r2SCAN predicts that AuInSn [C2/m] has a calculated band gap of 0.00 eV.

LDA predicts that Ca2HfZr3Ir4 [C222] has a calculated band gap of 0.00 eV.

vdW-DF-C09 predicts that ScInSnF6 [P3] has a calculated band gap of 3.17 eV.

HSE06 predicts that the (100) surface of SrLaGaO4 [I4mm] (9.6 Å film) has a calculated band gap of 3.93 eV.

HSE06 gives HfV3In2C2 [P3m1] a calculated band gap of 0.00 eV.

LDA gives CdHg2STe2 [Cmc2_1] a calculated band gap of 0.00 eV.

vdW-DF-cx predicts that Sr3Cu2O5 [Immm] has a calculated band gap of 0.00 eV.

HISS predicts that the (0 1 0) surface plane of Ga5PAs2Sb2 [Cm] (thickness t = 4.1 Å) has a calculated band gap of 2.25 eV.

PBEsol gives the (100) surface of In3Se2 [Fdd2] (9.1 Å film) a calculated band gap of 0.00 eV.

HISS predicts that the (100) surface of V3C [Pmmn] (10.4 Å film) has a calculated band gap of 0.00 eV.

HISS predicts that the (1 0 1) surface plane of Au2SiTe4 [I-42m] (thickness t = 5.2 Å) has a calculated band gap of 0.00 eV.

r2SCAN+SOC predicts that the (10-10) surface plane of Mg3Y3Pd2Au [P-62m] (thickness t = 12.9 Å) has a calculated band gap of 0.00 eV.

N12-SX predicts that the (0001) surface of Ba3IrC3N3 [P63/m] (11.4 Å film) has a calculated band gap of 0.54 eV.

PBEsol predicts that the (1 0 0) surface plane of CaNiAgGe [P4/nmm] (thickness t = 7.9 Å) has a calculated band gap of 0.00 eV.

PBEsol gives Hf5Fe4Cu [P4/mmm] a calculated band gap of 0.00 eV.

MGGAC predicts that Zr2Pt2SiGe [Pmn21] has a calculated band gap of 0.00 eV.

HSE06 gives the (10-10) surface plane of Ti2RuAl3 [P6_3/mmc] (thickness t = 8.8 Å) a calculated band gap of 0.00 eV.

HSE06 gives NbWPtAl3 [R3m] a calculated band gap of 0.00 eV.

HSE06 gives Cs2BaCd2Se4 [C2/m] a calculated band gap of 2.38 eV.

HSE06 gives PdAg5Sn2 [P3m1] a calculated band gap of 0.00 eV.

HSE03 gives the (0 0 1) surface plane of YIrGa [Pnma] (thickness t = 3.8 Å) a calculated band gap of 0.00 eV.

HSE12 gives TiTaNi2Al2Si2 [Pmm2] a calculated band gap of 0.00 eV.

M06-SX predicts that In5GaAsPSb4 [Cm] has a calculated band gap of 0.18 eV.

HSE06 gives Na2Te2O7 [Imma] a calculated band gap of 2.64 eV.